First-principles data

formula, space group, system, method, remark, result
elementary step SiHCl3* → SiHCl2* + Cl* on the Si termination of Mo3Si(110) at 7.4 nm⁻² Br precoverage, -, slab area 1.35 × 10⁻¹⁴ cm² per cell, harmonic transition-state theory on r2SCAN+rVV10//rev-vdW-DF2, "the same calculation in rev-vdW-DF2 missed its lab check on clean surfaces' barriers; the barrier may be too high, as the path starts above the reactants' lowest state; the layer rearranges into a higher form than its reference, and a lower one may exist; a lower path may have been missed", "log10(k_f/s⁻¹) at 200 °C -14.6; log10(k_f/s⁻¹) at 300 °C -10.1; log10(k_f/s⁻¹) at 400 °C -6.9; common logarithm of the reaction probability per surface collision from the gas phase at 300 °C, layer blocking not included -23.4"
substrate-free MoS2 monolayer with sulfur vacancies on 1/16 of its top-face S sites and adsorbed WCl5, -, "coverage 0.72 per nm², reacted: split into WCl4 (unbound) and Cl (on Mo), 1 W-Cl bond opened", ωB97M-V//r2SCAN+rVV10, not checked against measurements; other products may be lower, "reactive chemisorption energy, gas-phase reference (negative = exothermic) -1.67 eV"
HBr adsorbed on the Si-terminated HfSi(210) surface (b < c < a), -, -, optB88-vdW//rev-vdW-DF2, the same calculation in rev-vdW-DF2 missed its lab check on binding energies, "G_ads (harmonic), 10 Pa, 200 °C 0.43 eV; G_ads (harmonic), 10 Pa, 300 °C 0.64 eV; G_ads (harmonic), 10 Pa, 400 °C 0.85 eV"
hydroxylated β-Ga2O3(010) with a terminal-OH coverage of 5.8 per nm² and a bridging-OH coverage of 5.8 per nm², -, "reaction O-Sn(OMe)3* + H2O → O-Sn(OH)(OMe)2* + MeOH (co-reactant's ligand exchange; following O-H* + Sn(OMe)4 → O-Sn(OMe)3* + MeOH; the grafted Sn is bonded to two O and one OH of the surface), slab model with a 1.37 nm² lateral cell", transition-state theory on r2SCAN+rVV10, this method missed its lab check on barriers, "base-10 logarithm of the rate constant (s⁻¹) at 300 °C, with the adsorbed state as the initial state 3.5; base-10 logarithm of the rate constant (s⁻¹) at 400 °C, with the adsorbed state as the initial state 4.8"
gas-phase dissociative ionization e⁻ + AlCl2(iPr-amd) → AlCl(iPr-amd) + Cl⁺ + 2 e⁻, -, "iPr-amd: N,N'-diisopropylacetamidinato", r2SCAN-D4//ωB97X-D3(BJ), not checked against measurements, minimum energy thermochemically required for the reaction at 0 K 18.32 eV
reaction MoCp2Cl2* → Mo(cyclo[CCHCHCHCH])CpCl2* + H* on Mo(110) precovered with 11.4 O per nm², -, slab area 1.75 × 10⁻¹⁴ cm² per cell, RPBE//rev-vdW-DF2, "the layer has a lower arrangement that the search missed; the layer rearranges into a higher form than its reference, and a lower one may exist", activation energy from the adsorbed reactant 1.88 eV
rearranged form of amorphous SiO2 with F, -, "one impact of a neutral 50 eV Ar atom, incident at 30° from the normal, on a line that passes 1.24 Å from O 2.6 Å below the top and 1.90 Å from Si 4.0 Å below the top, slab at 0 K, depths below the host's highest atom, negative above it", r2SCAN molecular dynamics, "one trajectory, not a mean; a learned potential made the glass", distance between the projectile and the closest atom at time 0.8 fs 3.25 Å; distance between the projectile and the closest atom at time 5 fs 2.83 Å; distance between the projectile and the closest atom at time 9.2 fs 2.52 Å; distance between the projectile and the closest atom at time 13.4 fs 2.36 Å; distance between the projectile and the closest atom at time 17.6 fs 2.38 Å; distance between the projectile and the closest atom at time 21.9 fs 2.25 Å
uncovered (0001) face of ruthenium, -, "band of the symmetric N-C stretch of CH3 bonded to N (5 modes per cell) at the reacting site after the step Ta(NMe2)5 → Ta(NMe2)4* + NMe2*, computational cell 1.0 nm² in area", rev-vdW-DF2, not checked against measurements; the product may have lower forms, out-of-plane IR intensity per cell 62 km/mol
Sc substituting for one Si atom in the top layer of the Co/Si-terminated CoSi2(110) surface, -, -, rev-vdW-DF2, this method missed its lab check on pure metals, "reaction energy ΔE for host + Sc(s) → Sc-substituted host + Si(s) -0.66 eV; seg. energy (ref. like site at depth 3.8 Å, negative favors this site) -0.84 eV"
wurtzite Ga0.67Sc0.33N(0001) capacitor with short-circuited Au(111) electrodes, -, "sharp-interface monodomain model, 8 cation planes, ordered supercell with zigzag minority-cation chains, Au (fcc, Fm-3m) strained to the film's in-plane cell", r2SCAN+rVV10, not checked against measurements, out-of-plane polarization change ΔP_z from the layered hexagonal phase to the film-center structure at zero field 112.0 μC/cm²; electric flux density D at mid-thickness of the film 110.3 μC/cm²; ε_zz at the film center (relative to bulk at the same in-plane lattice) -0.3 %; bulk value of the average out-of-plane cation–anion polar shift 0.58 Å
reaction of H3O⁺(aq) with the SiO2 model cluster Si(OH)F2-OSiH3 that hydrolyzes the Si–O bond, -, "4 extra explicit H2O, [etchant] = 1 M, associative pathway", LC-ωPBE-D3(BJ)/SMD//B3LYP-D4, "this method missed its lab check; the change with temperature is unreliable; probably too high, as the hydronium must stay beside the bond", "log10 k (Eyring, per bond, k in s⁻¹, 80 °C, 1 M etchant) 1.8; log10 k (Eyring, per bond, k in s⁻¹, 160 °C, 1 M etchant) 2.0"
amorphous In-Zn-O with In:Zn = 1:3, -, "O atom (bonded to 1 In and 3 Zn; 2.97 Å from the defect) at an O vacancy (charge 0; the missing O was bonded to 1 In and 3 Zn; nearest metals In at 1.7 Å, Zn at 1.8 Å, Zn at 2.1 Å, Zn at 2.5 Å and In at 3.3 Å)", r²SCAN, not checked against measurements; a learned potential made the glass; it may ionize in a larger cell; with the core hole its sign may differ, "O 1s binding energy shift without final-state effects, relative to the O average in the defect-free film 0.16 eV; initial-state O 1s core-level shift (CLS) from the same atom's binding energy in the pristine structure 0.24 eV"
a-In–Ga–Zn–O with cation ratio In:Ga:Zn = 1:3:2, -, "O atom (bonded to 1 Ga and 2 Zn; 2.83 Å from the defect) at an O vacancy holding one H (charge +1; as H on metal; the missing O was bonded to 3 Ga; nearest metals Ga at 1.8 Å, Ga at 1.8 Å, Ga at 3.3 Å, Ga at 3.4 Å and Ga at 3.4 Å)", r²SCAN, such values missed their lab check; a learned potential made the glass, C_Q(¹⁷O) 3.29 MHz; EFG tensor asymmetry 0.81
monolayer WS2 capped with amorphous HfO2, -, "O dangling bond (backed by two Hf) (charge -1; 1.2 Å into the amorphous HfO2 from the interface; nearest its centre are O at 0.0 Å, Hf at 2.0 Å and Hf at 2.0 Å) in a stack", PBEsol on HSE06+D3(BJ) geometries, atoms' shifts narrowly missed their lab check; one small model of the interface, "initial-state Hf 4f binding energy shift due to the defect, for a single atom 3.8 Å from the defect centre -0.23 eV; initial-state O 1s binding energy shift due to the defect, for a single atom 3.9 Å from the defect centre -0.31 eV"
"breaking of the W-O bond in a cluster model of WO3, WO2(OH)-OWO2OH, on reaction with HF2⁻ in the aqueous phase", -, "+1 explicit H₂O, etchant 1 mol/L, metal coordinates the incoming group first", PBE0-D3(BJ)/SMD//B3LYP-D4, "this method missed its lab check; the vibrations don't confirm a saddle; includes the metal's uptake of water; the metal may hold too few waters; with so few waters the separated reactants lie too high, so the etchant seems too reactive; forms with a further bridge, which can be much lower, were left out", G(TS1) − G(separated reactants) for W–F bond formation with H transfer at 25 °C -5.2 kJ mol⁻¹
"AlN (wurtzite), Sr content 8.33% and Ti content 8.33% of cation sites", -, "stress-free, one Al40Sr4Ti4N48 SQS, homogeneous ferroelectric reversal along the path through the layered-hexagonal nonpolar reference", PBEsol, not checked against measurements, "switching barrier E_b 216.0 meV per formula unit; energy of the switched state referenced to the as-built state, dopants staying on the same sites 19.3 meV per formula unit; spontaneous polarization P_s (half the switched charge along c) 125.8 μC/cm²"
reaction Hf(MeCp)2(NH3)* → Hf(MeCp)2* + NH3* on Hf/N-terminated HfN(100), -, -, harmonic transition-state theory on RPBE//rev-vdW-DF2, "no saddle, as the path falls straight to the products", "log10(k_f/s⁻¹) at 200 °C 12.9; log10(k_f/s⁻¹) at 300 °C 12.9; log10(k_f/s⁻¹) at 400 °C 13.0; common logarithm of the rate constant of the back reaction in s⁻¹ per site, at 300 °C and unit coverages -1.2"
the gas-phase ligand exchange Co(EtCp)2 + AlH3 → CoH(EtCp) + AlH2(EtCp), -, -, transition-state theory with Eckart tunneling on ωB97M-V//ωB97X-D3(BJ), "not checked against measurements; needs a change of spin, so may be far slower; another path, which needs no crossing of spins, may set the rate; overstated, as the saddle lies below the reactants", log10 of the high-pressure-limit rate constant (cm³ molecule⁻¹ s⁻¹) at 100 °C on the quartet surface -16.1; log10 of the high-pressure-limit rate constant (cm³ molecule⁻¹ s⁻¹) at 200 °C on the quartet surface -13.9; log10 of the high-pressure-limit rate constant (cm³ molecule⁻¹ s⁻¹) at 300 °C on the quartet surface -12.7; log10 of the high-pressure-limit rate constant (cm³ molecule⁻¹ s⁻¹) at 400 °C on the quartet surface -12.6
wurtzite GaN, P63mc, "As on N's site next to Cd on Ga's site, charge 0, spin 1/2, about Cs symmetry, nucleus: Cd with 3 N at 2.12 to 2.13 Å and 1 As at 2.47 Å, part of the defect, 2.47 Å from the atom with the most spin", PBEsol on HSE06 geometries, -, Voronoi spin population of the atom 0.099 electrons
Si3Ti5, "P63/mcm, No. 193", "Mn5Si3 structure, under uniaxial tensile stress along [0001]", RPBE, past the first instability in r2SCAN, true tensile stress σ at ε = 10% 17.3 GPa; true tensile stress σ at ε = 12.5% 19.6 GPa; true tensile stress σ at ε = 15% 21.2 GPa; true tensile stress σ at ε = 17.5% 22.2 GPa; true tensile stress σ at ε = 20% 22.7 GPa; true tensile stress σ at ε = 22.5% 22.8 GPa
the aqueous cleavage of the Si-Ge bond of Si(OH)2F-GeH3 (a cluster model of SiGe) by water, -, "3 further explicit waters, in pure water, associative path", r2SCAN-D4/SMD//B3LYP-D4, this method missed its lab check; the change with temperature is unreliable; ωB97M-V's barriers for Ge and SiGe are far above those from measured etch rates, base-10 logarithm of the per-bond Eyring rate (s⁻¹) in neat water at 80 °C 2.5; base-10 logarithm of the per-bond Eyring rate (s⁻¹) in neat water at 160 °C 2.8
unpassivated CoO(100) surface, -, "ligand transfer O* + SO2Cl2 → O-SO2Cl* + Cl*, which hands Cl to a top Co atom (originally bonded to 5 O), periodic surface cell, 1.42 nm² in area", r2SCAN+rVV10, includes a rearrangement of the surface, new chlorine–cobalt bond length in the product 2.45 Å; new sulfur–oxygen bond length in the product 1.50 Å
β-N4Si3, "P63/m, No. 176", "B_Si-Ti_Si complex, ground-state structure at each charge state q", r²SCAN, the pair may not be bound; not checked against measurements, "trace of the relaxation volume tensor for q = -2, E_F at the VBM 2.8 Å³; relaxation volume in charge state -2 with the Fermi level at the conduction band minimum -1.8 Å³"
Al₁ on H-passivated diamond(111) (one H per top C atom), -, -, transition-state theory on PBEsol, "the same calculation in r2SCAN+rVV10 missed its lab check on barriers; a lower point lies beside this saddle; the prefactor is assumed, and may be tenfold off; only a scale, as the barrier is under 3 kT", jump rate per path along the easiest diffusion direction at 25 °C 3.7e+12 s⁻¹; jump rate per path along the easiest diffusion direction at 100 °C 5.2e+12 s⁻¹; jump rate per path along the easiest diffusion direction at 250 °C 8.2e+12 s⁻¹; jump rate per path along the easiest diffusion direction at 400 °C 1.1e+13 s⁻¹